Within r²SCAN, the tetragonal Sc<sub>2</sub>FeAg (110) surface in P4/mmm (d<sub>slab</sub> = 4.4 Å) (remark: doubtful) is found to have a work function Φ of 3.01 eV.
the cubic Ti<sub>2</sub>Co<sub>6</sub>B (111) surface in Fm-3m (d<sub>slab</sub> = 12.5 Å) was studied in PBEsol, where its magnetic moment equals 0.32 Bohr magnetons per atom.
The (100) surface of H2MnOCl2 in Pnma (4.4 Å film) was studied in PBEsol+SOC, where its IP equals 5.41 eV.
A neutral Sr vacancy in Sr2IrCu3Ga4 in P-4m2 (30-atom cell) was studied in HSE06, where its N(E) within ~0.4 eV of E<sub>F</sub> equals 0.424 states/eV per atom.
Within PET-MAD-S 1.6 (machine-learned potential), the (010) surface of Rb2CdFCl3 in Immm (12.9 Å film) is found to have a surface energy of 0.24 J/m^2.
P at the N position (PN) in trigonal ScZrN in P3m1 (sublattice concentration 1/9) was studied in r²SCAN, where its N(E) within ~0.4 eV of E<sub>F</sub> equals 0.690 states/eV per atom.
Within HSE06, the orthorhombic Ag<sub>2</sub>TlAsS<sub>4</sub> (001) surface in I222 (d<sub>slab</sub> = 12.1 Å) (remark: doubtful) is found to have a surface energy of 0.13 J/m^2.
the monoclinic Ca<sub>2</sub>AlGeAs (010) surface in P2<sub>1</sub>/m (d<sub>slab</sub> = 12.7 Å) was studied in PBEsol, where its surface energy equals 0.89 J/m^2.
YBi3C6N12 in R3 was studied in MACE-MPA-0 (machine-learned potential), where its bulk modulus equals 81 GPa.
Within optB88-vdW, the (11-20) surface of TiIrGe in P-6m2 (10.6 Å film) is found to have a work function Φ of 4.45 eV.
Zn at the Al position (ZnAl) in orthorhombic GaAlNAs in Pmn2<sub>1</sub> (sublattice concentration 1/8) was studied in mBEEF, where its N(E) within ~0.4 eV of E<sub>F</sub> equals 0.056 states/eV per atom.
A neutral Cu vacancy (VCu) (site 2 of 3) in monoclinic ZrCu<sub>9</sub>Zn<sub>2</sub> in C2/m (36-atom host supercell, chemical potentials taken from the elemental phases) was studied in PET-OMAD-S (machine-learned potential), where its ΔE<sub>f</sub> equals 0.95 eV.
the monoclinic Al<sub>2</sub>O<sub>3</sub> (010) surface in P2<sub>1</sub>/c (d<sub>slab</sub> = 12.0 Å) was studied in mBEEF, where its electron affinity equals 3.59 eV. In experiments on Al2O3 (phase not stated), the electron affinity is 1.92 eV.
The (11-20) surface of MgCd3ZnTe5 in R3m (4.5 Å film) was studied in PBEsol, where its surface energy equals 0.25 J/m^2.
the orthorhombic VCoGe (100) surface in Pnma (d<sub>slab</sub> = 11.9 Å) was studied in r2SCAN+rVV10, where its N(E) within ~0.2 eV of E<sub>F</sub> equals 0.597 states/eV per atom.
Within HSE06, an atomically thin sheet of monoclinic MnNb<sub>2</sub>S<sub>6</sub> in C2/m (layer number N = 1) (remark: not the ground state) is found to have a calculated bandgap of 0.00 eV.
Within HSE03, Cs at the Ba position (CsBa) in tetragonal BaSn<sub>2</sub>Ge<sub>2</sub> in I4/mmm (sublattice concentration 1/5) is found to have a N(E) within ~0.4 eV of E<sub>F</sub> of 0.341 states/eV per atom.
Ta substituting for Y in YRuSn3 in I4mm (1 in 5) was studied in TM (remark: doubtful: it includes the strain energy of another functional's geometry), where its ΔE<sub>sub</sub> equals 4.70 eV.
Within DD-RSH-CAM, spinel ZnGa<sub>2</sub>O<sub>4</sub> in Fd-3m is found to have a calculated widest band gap in the vicinity of the Fermi level of 6.016 eV and a calculated HOMO-LUMO energy gap ΔE<sub>HL</sub> of 6.016 eV.
Within r2SCAN+rVV10, the tetragonal BaTiNiAs<sub>2</sub> (100) surface in I-4m2 (d<sub>slab</sub> = 6.0 Å) is found to have a work function Φ of 3.72 eV.
Within r2SCAN+D3(BJ), orthorhombic Nb<sub>9</sub>TeSe<sub>5</sub> in Fmm2 is found to have an enthalpy of formation of -0.67 eV atom⁻¹.
Pd at the Au position (PdAu) in rhombohedral CoAuSn<sub>6</sub> in R-3 (sublattice concentration 1/4) was studied in r2SCAN+SOC (remark: doubtful: it includes the strain energy of another functional's geometry), where its ΔE<sub>sub</sub> equals -0.25 eV.
Within HSE06, Ba3IrO6 in C2/m is found to have a volume of 16.7 Å^3/atom.
monoclinic Sc<sub>4</sub>CNSeS in P2/m was studied in PBEsol, where its calculated bandgap equals 0.00 eV.
A neutral H interstitial (H<sub>i</sub>) in rhombohedral GaF<sub>3</sub> (32-atom supercell, F-rich conditions) was studied in PBEsol, where its ΔE<sub>f</sub> equals 2.05 eV.
Within PBEsol, a neutral native Al interstitial (Al<sub>i</sub>) in monoclinic CsH<sub>4</sub>AlO<sub>2</sub>F<sub>4</sub> in C2/c (periodic cell with 24 atoms) is found to have a calculated widest band gap in the vicinity of the Fermi level of 2.981 eV and a calculated HOMO-LUMO energy gap ΔE<sub>HL</sub> of 1.175 eV.
Ta substituting for Y in LaY2In9 in P4/mmm (1 in 4) was studied in r²SCAN (remark: doubtful), where its ΔE<sub>sub</sub> equals 3.45 eV.
A neutral W-on-Ta antisite defect (WTa) (site 2 of 3) in tetragonal Ta<sub>5</sub>W<sub>3</sub> in P4/mmm (periodic cell with 32 atoms) was studied in r²SCAN, where its average outward relaxation of the first-neighbor shell around the defect equals -0.014 Å and its greatest distance moved by any host atom equals 0.028 Å.
Within r²SCAN, a neutral Pt vacancy (site 1 of 5) in WRhPt14 in P4/mmm (32-atom cell, from the pure elements) is found to have a ΔE<sub>f</sub> of 0.87 eV.
the orthorhombic Co<sub>2</sub>Pt<sub>6</sub>Ni (010) surface in Fmmm (d<sub>slab</sub> = 5.6 Å) was studied in PBEsol, where its surface energy equals 1.98 J/m^2.
the cubic CdHfF<sub>6</sub> (001) surface in Fm-3m (d<sub>slab</sub> = 4.2 Å) was studied in r²SCAN, where its surface energy equals 0.39 J/m^2.
Within PBEsol, a neutral Y vacancy (VY) (site 1 of 3) in rhombohedral Y<sub>5</sub>Zr<sub>3</sub>N<sub>8</sub> in R-3m (32-atom host supercell, chemical potentials taken from the elemental phases) is found to have a ΔE<sub>f</sub> of 5.49 eV.